| Crystal | Space group | Case | Functional | Remark | Result |
|---|---|---|---|---|---|
| Ge5S3Se2 | R-3m | - | DFT (PBEsol) | - | formation energy -0.26 eV/atom |
| CrV3Ti2 | R-3m, No. 166 | - | MACE-MPA-0 (machine-learned potential) | doubtful: it relaxed to a cell whose proportions differ from the given one's by over 8% | elastic constant C44 63.22 GPa; Poisson's ratio (Hill average) 0.332; longitudinal speed of sound in a polycrystal 6.299 km/s; transverse speed of sound in a polycrystal 3.163 km/s; elastic Debye temperature 431.5 K |
| Zn2CdO3 | P31m, No. 157 | - | r2SCAN meta-GGA | - | lowest optical phonon at the zone centre (negative if imaginary) 73.97 cm⁻¹; mean lattice thermal conductivity at 300 K 10.02 W/(m K); lattice thermal conductivity across the c axis at 300 K 10.23 W/(m K); lattice thermal conductivity along the c axis at 300 K 9.605 W/(m K); mean lattice thermal conductivity at 300 K with a single isotope of each element 10.42 W/(m K) |
| Fe4Ca2B4ON | Cmmm, No. 65 | - | PET-OMat-S (machine-learned potential) | - | bulk modulus 81 GPa |
| Y2O2S | P63/mmc, No. 194 | - | r2SCAN meta-GGA | - | volume 16.5 Å³/atom |
| InLiNa2Br2Cl4 | P1, No. 1 | - | vdW-DF-C09 | - | volume 24.9 Å³/atom |
| Mo2Zr2C3Si | Imm2, No. 44 | - | r2SCAN meta-GGA | - | density 6.902 g/cm³; mean distance to the nearest neighbour 2.194 Å; lattice constant a 4.621 Å; lattice constant b 4.708 Å; lattice constant c 9.699 Å; mean distance from the Mo site to its 6 nearest neighbours 2.359 Å |
| KTl3Br4 | Pm-3m | - | SCAN | doubtful: it includes the strain energy of another functional's geometry | energy of mixing from KBr and TlBr in the Fm-3m structure -2.609 meV/atom |
| Mg5SrSb4 | P-3m1, No. 164 | - | DFT-LDA | - | volume 26.8 Å³/atom |
| TaW2Mo | Pm | - | MS-B86bl | - | calculated band gap 0.00 eV |
| InAlY2O6 | Cm, No. 8 | ε_biax = -3% in the (100) plane | N12-SX | - | calculated smallest direct gap 4.892 eV |
| AgCN | P6mm, No. 183 | - | optB88-vdW | doubtful: it relaxed to a cell whose proportions differ from the given one's by over 8% | volume 17.8 Å³/atom |
| AlPt2Fe2 | C2/m, No. 12 | - | PBEsol+SOC | - | net magnetic moment 1.10 μB/atom |
| HfTiMoCu | F-43m | - | r2SCAN meta-GGA | - | formation energy -0.09 eV/atom |
| Co2MoB4 | Immm, No. 71 | - | DFT (PBEsol) | - | electron-phonon coupling constant λ 0.171; electrons' mean free path at 300 K 15.42 nm |
| PbFe3Si2 | P-6m2, No. 187 | - | DFT (PBEsol) | - | density of states within about 0.2 eV of the Fermi level 0.776 states/eV per atom; spin polarisation near the Fermi level -52.23 %; shear modulus (Hill average) 48.70 GPa; Young's modulus (Hill average) 132.1 GPa; elastic constant C11 261.3 GPa; elastic constant C12 143.9 GPa |
| Hf2PbSnO6 | R3m, No. 160 | - | DFT (PBEsol) | - | transverse speed of sound in a polycrystal 2.550 km/s; elastic Debye temperature 350.2 K |
| CoBa2O3 | Immm, No. 71 | - | rigid-ion Morse (force field) | doubtful: it relaxed to a cell whose proportions differ from the given one's by over 8% | bulk modulus 68 GPa |
| ZrLa2BaO6 | R3, No. 146 | - | HSE06 hybrid DFT | - | formation energy -3.43 eV/atom |
| CaZn2Al | R-3m | - | HSE06 hybrid DFT | doubtful: it includes the strain energy of another functional's geometry | formation energy -0.17 eV/atom |
| Al2Ag2Mg | C2/m, No. 12 | ε_biax = +2.4% in the (001) plane | EAM (force field) | doubtful: it relaxed to a cell whose proportions differ from the given one's by over 8% | energy relative to the unstrained cell 7.197 meV/atom; mean in-plane stress, positive in tension 2.669 GPa |
| MnNi3Ga2 | P-3m1 | -0.75% biaxial strain in the (0001) plane | PBEsol+SOC | - | net magnetic moment 0.65 μB/atom |
| ZrHfO | P3m1, No. 156 | - | HSE06 hybrid DFT | - | lowest optical phonon at the zone centre (negative if imaginary) 114.6 cm⁻¹ |
| AgK2SbO4 | I-4, No. 82 | fixed K2NaSbO4 cell | r2SCAN meta-GGA | without LO-TO splitting | highest zone-center phonon frequency 708 cm-1 |
| Pd5MgSe | P4/mmm, No. 123 | - | vdW-DF-cx | - | density of states within about 0.2 eV of the Fermi level 0.319 states/eV per atom |
| Na2RbP | R-3m, No. 166 | fixed RbNa2As cell | CAM-B3LYP | - | calculated smallest direct gap 3.046 eV |
| HgGa4P4Te | R3m | - | r2SCAN meta-GGA | without LO-TO splitting | highest zone-center phonon frequency 370 cm-1 |
| AlGa3P4 | P-4m2, No. 115 | ε_biax = -1.5% in the (001) plane | DFT (PBEsol) | - | volume 19.8 Å³/atom |
| Zr4GeC2P | P-6m2, No. 187 | - | PET-OMAD-S (machine-learned potential) | without LO-TO splitting | highest zone-center phonon frequency 546 cm-1 |
| PbIn2I4 | C2/m, No. 12 | - | DSH | - | calculated band gap 2.56 eV |
| V3NbTa2C3 | P3m1, No. 156 | - | r2SCAN meta-GGA | - | density 9.575 g/cm³; mean distance to the nearest neighbour 2.090 Å; lattice constant a 3.013 Å; lattice constant c 14.20 Å; mean distance from the V site to its 3 nearest neighbours 2.046 Å |
| AlGa5P2As4 | R3, No. 146 | +3.6% [1-100] uniaxial strain | GAM | - | calculated smallest direct gap 0.536 eV |